crystal & symmetry & functional & result \\
\hline
MgSrCs2I6 & Fm-3m, cubic & r2SCAN+rVV10 & Cs 5p orbital occupancy per atom 6.0; cesium 5p band centre (filled states only, valence band top at zero) -7.55 eV; I 5p orbital occupancy per atom 5.7; iodine 5p band centre (filled states only, valence band top at zero) -1.25 eV \\
C8H12BGaIN4S2 & C2/m, monoclinic & r2SCAN+rVV10 & Ga 4s orbital occupancy per atom 1.1; gallium 4s band centre (filled states only, valence band top at zero) -6.22 eV; Ga 4p orbital occupancy per atom 1.6; gallium 4p band centre (filled states only, valence band top at zero) -3.34 eV; B 2p orbital occupancy per atom 2.1; boron 2p band centre (filled states only, valence band top at zero) -3.64 eV \\
Zn4RbSbO7 & P6_3mc, hexagonal & r²SCAN & Sb 5p orbital occupancy per atom 1.1; antimony 5p band centre (filled states only, valence band top at zero) -4.84 eV; O 2p orbital occupancy per atom 5.3; oxygen 2p band centre (filled states only, valence band top at zero) -2.55 eV \\
MnP3O9 & P-1, triclinic & r2SCAN+U & Mn 3d orbital occupancy per atom 4.8; manganese 3d band centre (filled states only, valence band top at zero) -3.45 eV; P 3p orbital occupancy per atom 1.1; phosphorus 3p band centre (filled states only, valence band top at zero) -6.18 eV; O 2p orbital occupancy per atom 5.0; oxygen 2p band centre (filled states only, valence band top at zero) -3.53 eV \\